Simulation summary

Task: estimate the PBE0-D3(BJ)//ωB97X-D3(BJ) result for the exchange reaction Co(CH2CHCH2)(CO)3(g) + Al(C2H5)3(g) → Co(C2H5)(CO)3(g) + Al(CH2CHCH2)(C2H5)2(g) (remark: not checked against measurements).
Answer: ΔH_rxn at 298 K 63.1 kJ/mol

Task: estimate the harmonic transition-state theory on rev-vdW-DF2 result for the reaction AlH2(iPr-amd)* → AlH2* + iPr-amd* on Al/Cu-terminated η2-CuAl(001) (axes b < c < a) (iPr-amd: N,N'-diisopropylacetamidinate) (remark: this method missed its lab check on barriers; the barrier may be too low, as DFT didn't follow the whole path).
Answer: log10 k_fwd (s⁻¹) at 200 °C 4.3, log10 k_fwd (s⁻¹) at 300 °C 5.8, log10 k_fwd (s⁻¹) at 400 °C 6.8, log10 of the backward rate constant in site⁻¹ s⁻¹ at 300 °C and unit coverages 5.1 and log10 of the reactive sticking probability at 300 °C 0.0

Task: estimate the r²SCAN result for an O atom (bonded to 4 In; 2.79 Å from the defect) at an O vacancy (charge 0; the missing O was bonded to 4 In; nearest metals In at 1.7 Å, In at 2.0 Å, In at 2.3 Å, In at 2.7 Å and In at 3.4 Å) in amorphous In2O3 (remark: such values missed their lab check; a learned potential made the glass).
Answer: nuclear quadrupole coupling constant C_Q of ¹⁷O -1.18 MHz and electric-field-gradient (EFG) asymmetry η 0.65

Task: estimate the HSE result for the Zn_Al–C_Al pair in alpha-alumina (minimum-energy configuration at every charge state) (remark: the supercell may bias an open shell's anisotropy; not checked against measurements).
Answer: strain derivative of the defect formation energy, dE_f/dε, for biaxial tension in the (001) plane, q = +1, E_F at the VBM 2 meV/%, rate of change of the formation energy with uniaxial-stress tensile strain along [100], q = +1, Fermi energy at the valence band edge, lowest value over orientations -13 meV/% and maximum strain derivative of the defect formation energy over orientations, uniaxial tension along [100], charge state +1, Fermi level at the VBM 13 meV/%

Task: estimate the binary-encounter-Bethe (BEB) theory on G0W0 levels//ωB97X-D3(BJ) result for gaseous B(vinyl) (name: vinylboron) (remark: not checked against measurements).
Answer: electron energy at the ionization cross section maximum 68 eV

Task: estimate the r2SCAN molecular dynamics result for the recoil ejection of H from the surface of NH2 + H on Si(100)-(2×1), one each per dimer, NH2 same-side along the row (individual trajectory of hydrogen recoiling perpendicularly outward from 0.89 Å below the slab's highest atom, initial kinetic energy 3.684 eV, 1 H–Si bond to the surface, 0 K, 1.18 nm² cell).
Answer: restoring force on H at 2.14 fs 2.77 eV/Å, restoring force on H at 4.89 fs 2.27 eV/Å, restoring force on H at 8.94 fs 0.84 eV/Å and restoring force on H at 14.64 fs 0.37 eV/Å

Task: estimate the HSE06 on r2SCAN geometries result for an O atom (bonded to 3 In and 1 Zn; 2.76 Å from the defect) at interstitial H (charge +1; as a hydroxyl; nearest metals Zn at 2.4 Å, In at 2.6 Å, In at 2.7 Å, In at 2.8 Å and Zn at 2.8 Å) in indium zinc oxide (amorphous, 5 In per 1 Zn) (remark: such values missed their lab check; a learned potential made the glass).
Answer: nuclear quadrupole coupling constant C_Q of ¹⁷O 3.24 MHz

Q: What does optB88-vdW//rev-vdW-DF2 give for the reaction ZrCp2Cl2(g) + 5 SiHCl3(g) + 5 H2(g) → ZrSi2(s) + 3 SiCl4(g) + 5 C2H4(g) + 5 HCl(g) (remark: this method missed its lab check, putting depositions too far uphill)?
A: The ΔE_rxn (electronic) is 5.85 eV, the free energy of reaction, ΔG_r, at 200 °C and a partial pressure of 1 bar for each gas is 4.61 eV, the free energy of reaction, ΔG_r, at 300 °C and a partial pressure of 1 bar for each gas is 4.24 eV and the free energy of reaction, ΔG_r, at 400 °C and a partial pressure of 1 bar for each gas is 3.90 eV.

Task: estimate the rev-vdW-DF2 result for the band of the antisymmetric Si-O stretch of O bonded to Mo and Si (one mode per cell) at the reacting site after the step O-H* + (O)2MoCl3* → (O)3MoCl2* + HCl (earlier: MoCl5 binds at O-H and loses Cl as HCl, then the grafted group loses Cl as HCl to another O-H) on amorphous SiO2 with 4.1 OH/nm² (1.5 nm² supercell) (remark: not checked against measurements; one small patch, and a learned potential made the glass; the product may have lower forms).
Answer: I_IR per cell (E ⊥ surface) 1.4 km/mol

Q: What does r²SCAN give for an ordered substitutional alloy with Si occupying 1/8 of the As sites in gallium arsenide (space group No. 216) (electrically neutral F-43m cell of Ga8As7Si, shear loading along [11-2] on (111), fully relaxed apart from the imposed shear) (remark: not checked against measurements; earlier instabilities weren't tested)?
A: The ideal shear strength (ISS) taken as the first peak in true stress is 6.28 GPa, the γ_eng at τ_peak is 35 % and the Δτ_ideal/τ_ideal(pure host) is -1.2 %.

Q: What does r²SCAN give for an In atom (bonded to 6 O; 3.61 Å from the defect) at an O vacancy (charge +2; the missing O was bonded to 1 In and 3 Zn; nearest metals Zn at 1.6 Å, Zn at 2.2 Å, Zn at 2.2 Å, In at 3.2 Å and In at 3.3 Å) in indium zinc oxide (amorphous, 1 In per 2 Zn) (remark: such values missed their lab check, which had only other elements; a learned potential made the glass; includes a lasting rearrangement of the glass)?
A: The C_Q (e²qQ/h) of ¹¹⁵In is -119 MHz and the electric-field-gradient (EFG) asymmetry η is 0.82.

Q: What does BEEF-vdW + harmonic transition-state theory on rescaled rev-vdW-DF2 geometries and vibrations give for diffusion of N toward the bulk at the Si/Ti-terminated Ti5Si3(0001) surface (N at 2.1 at./nm², from its strongest binding site on the surface to its strongest within 2.15 Å below it) (remark: not checked against measurements)?
A: The log₁₀ rate constant (s⁻¹) at 200 °C is 6.8, the log₁₀ rate constant (s⁻¹) at 300 °C is 7.9 and the log₁₀ rate constant (s⁻¹) at 400 °C is 8.6.